Calculated properties

formula  space group  system  functional  remark  result
Al3V (amorphous)  -  melt-quenched, aligned starting moments  DFT-PBEsol  a learned potential made the glass  mean site moment size 0.00 Bohr magnetons; largest per-atom magnetic moment in magnitude 0.21 Bohr magnetons
AlSc  Pm-3m  anti-site disordering, LRO parameter η = 0.75 (η = 1 perfectly ordered, η = 0 random), spins initialized parallel  LDA on PBEsol geometries  relaxed without spin  magnetic moment magnitude averaged over atoms 0.00 Bohr magnetons; max. abs. site magnetic moment 0.00 Bohr magnetons
trinickel aluminide  Pm-3m  anti-site disordering, LRO parameter η = 0.90 (η = 1 perfectly ordered, η = 0 random), spins initialized parallel  r2SCAN on PBEsol geometries  any ferromagnetism of this host is weak, and may not be real; this functional tends to overestimate metals' moments  magnetic moment magnitude averaged over atoms 0.24 Bohr magnetons; max. abs. site magnetic moment 0.90 Bohr magnetons